DFT results

Ba2CaCdC4O12 in Pm, No. 6 / GGA-PBEsol (remark: doubtful) / hole conductivity effective mass (directional harmonic mean): 2.481 mₑ
Ta5Cu in Cmmm, No. 65 / HSE / ΔE_f: 0.1 eV per atom
Mg2Hg4SeS5 in Cm, No. 8 / HSE / average distance d_avg from S to the 4 nearest atoms: 2.533 Å / average distance d_avg from Se to the 4 nearest atoms: 2.609 Å
TiCoNiAl in Pmmm, No. 47 / PET-OMat-S (machine-learned potential) / G_Hill: 58.44 GPa / isotropic Young's modulus in the Voigt–Reuss–Hill (VRH) scheme: 155.7 GPa / polycrystalline Poisson's ratio ν (Hill average): 0.332 / polycrystalline P-wave velocity: 6.065 km/s / shear sound speed (polycrystalline): 3.040 km/s / Θ_D (elastic): 435.9 K
NbVW2 in P4/mmm, No. 123 / SevenNet-l3i5 (machine-learned potential) / lowest zone-center optical phonon frequency (negative if imaginary): 99.64 cm-1
Sc2LiCuO4 in R-3m, 1 + 1 superlattice / r²SCAN (remark: doubtful) / hole conductivity effective mass (directional harmonic mean): 5.061 mₑ
Ag3AlGa2O6 in C2/m, No. 12, ε = +2% along [001], all other strain components zero / GW (G0W0@PBEsol) / calculated band-gap energy: 1.9 eV
Ag2ZnSiSTe3 in Cm, No. 8 / GGA-PBEsol / V/N: 27 Å3/atom
Rb2CN2 in C2/m / HSE / average of the 6 shortest interatomic distances from the Rb site: 3.053 Å
BeCd4SSe4 in Imm2, No. 44 / GGA-PBEsol / shear sound speed (polycrystalline): 1.864 km/s / Θ_D (elastic): 213.9 K
AuAsS in Pnma, No. 62 / TM / DOS within ~0.4 eV of E_F: 0.123 states/eV per atom
LiTcCl6 in C2/m, No. 12 / LDA (remark: doubtful: it includes the strain energy of another functional's geometry) / ΔE_f: -1.0 eV per atom
WNbCu3Al3 in P4mm / PET-OMAD-S (machine-learned potential) / lowest zone-center optical phonon frequency (negative if imaginary): 99.93 cm-1
YGa in Cmcm, No. 63 / GGA-PBEsol / intrinsic resistivity at 300 K: 50 μΩ-cm
SrAu2Sn in R-3m / HSE / calculated band-gap energy: 0.0 eV
HfSc3Ta4Ga4 in I4mm, No. 107, under uniaxial strain of -1.5% in the [100] direction / r2SCAN+D3(BJ)-ATM / V/N: 19 Å3/atom
MoIn2SbO8 in Cmmm, No. 65 / LDA (remark: not the ground state) / magnetization M: 0.1 μB per atom
GaAlIn3BAs6 in Cm, No. 8 / HSE / calculated band-gap energy: 0.6 eV
Ta4HfNb3C4 in P1, No. 1 / SevenNet-l3i5 (machine-learned potential) / K_0: 224 GPa
ErMnFe4 in F-43m / PET-OMat-S (machine-learned potential) / K_0: 85 GPa
Mg2SeTe in P3m1 / revPBE0 / V/N: 30 Å3/atom
Pt3RhCu2Al6 in I4mm, -2% biaxial strain in the (001) plane / r²SCAN / lattice parameter a: 4.248 Å / c-axis length: 18.14 Å / crystal density: 9.914 g/cc / mean nearest-neighbor separation: 2.569 Å / shortest bond length from Rh to its first coordination sphere: 2.588 Å / maximum distance from Rh to its first-shell neighbors: 3.015 Å
ZrNi5 in Cmmm, +1.6% uniaxial strain along [010] / LDA / calculated band-gap energy: 0.0 eV [measured: unstrained ZrNi5 (AuBe5 type, F-43m): band gap = 0 eV (a metal, no gap)]
Ta4Pt in Fmmm, No. 69 / PET-OMAD-S (machine-learned potential) (remark: without LO-TO splitting) / highest phonon wavenumber at q = 0 (without LO–TO splitting): 171 cm-1
In6PN4Sb in P3m1, No. 156 / GGA-PBEsol / C33: 104.3 GPa / C44: 1.47 GPa / polycrystalline Poisson's ratio ν (Hill average): 0.410
La6SbAs2Te3 in C2/m, No. 12 / HSE / calculated band-gap energy: 0.0 eV
YScO4 in Cm, No. 8 / SOGGA / calculated band-gap energy: 3.5 eV
RbZnP in P63/mmc, No. 194 / r2SCANh / calculated direct band gap: 1.594 eV
ScHfS in P4/nmm, No. 129 / GGA-PBEsol / lowest zone-center optical phonon frequency (negative if imaginary): 77.18 cm-1
SnGe3O4 in P1, No. 1 / HSE / calculated band-gap energy: 2.5 eV
Hf4AlSiC2 in P-6m2, on the lattice of Ti4AlSiC2 / r²SCAN / DOS within ~0.2 eV of E_F: 0.305 states/eV per atom
K2CaMgAs2 in P-4m2, No. 115 / HSE (remark: without LO-TO splitting) / highest phonon wavenumber at q = 0 (without LO–TO splitting): 256 cm-1